{"compound": "Mg₂HgZn₅Se₈", "space_group": "P3m1", "system": "uniaxially strained by +1.5% along [11-20]", "method": "DFT (PBEsol)", "total energy per atom referenced to zero strain [meV per atom]": 1.000, "σ_uniaxial (tensile > 0) [GPa]": 0.879}